{"formula": "the gas-phase oxidative addition Ir(CH2CHCH2)(CO)2 + HCl → IrH(CH2CHCH2)Cl(CO)2", "xc": "ωB97X-D3(BJ)", "remark": "the path may end in a higher isomer of the product", "Hirshfeld charge on the Ir in the product [e]": 0.15}
{"formula": "gas-phase oxidative addition Ir(C2H4)Cp + CH3CH2I → Ir(C2H4)(C2H5)CpI", "xc": "ωB97X-D3(BJ)", "Hirshfeld charge on the Ir in the product [e]": 0.22}
{"formula": "SiH4 oxidative addition at Ir(Me-amd)(CO)2 forming IrH(Me-amd)(SiH3)(CO)2 in the gas phase", "case": "Me-amd: N,N'-dimethylacetamidinate", "xc": "ωB97X-D3(BJ)", "Hirshfeld charge on the Ir in the product [e]": 0.11}